First-principles data

- Tb2BiO2(100) slab (space group I4/mmm), slab thickness = 5.8 Å: GGA-PBEsol surface energy per unit area 1.01 J/m²
- NiPS(100) slab (space group Pca21), slab thickness = 10.9 Å: LDA (remark: doubtful: it includes the strain energy of another functional's geometry) surface energy per unit area 0.84 J/m²
- Sr2Ag2NiO2Se2(100) slab (space group I4/mmm), slab thickness = 5.9 Å: GGA-PBEsol (remark: doubtful: the cell's symmetry or starting geometry may have kept it from a lower structure) surface energy per unit area 0.96 J/m²
- CaPdNiP2(100) slab (space group I-4m2), slab thickness = 8.0 Å: GGA-PBEsol surface energy per unit area 1.17 J/m²
- BaCuSi(100) slab (space group P4/nmm), slab thickness = 6.2 Å: HSE12+SOC (remark: doubtful: it includes the strain energy of another functional's geometry) surface energy per unit area 0.59 J/m²
- ordered InAs0.4Sb0.6(100) slab (space group Imm2), slab thickness = 9.0 Å: HISS (remark: doubtful: it includes the strain energy of another functional's geometry) surface energy per unit area 0.50 J/m²
- ZrPd2Si2(010) slab (space group Cmc21), slab thickness = 22.4 Å: r²SCAN surface energy per unit area 1.95 J/m²
- TiMo4 (space group R-3m), (10-11) surface, 11.0 Å film: rev-vdW-DF2 (remark: doubtful: it includes the strain energy of another functional's geometry) surface energy per unit area 3.53 J/m²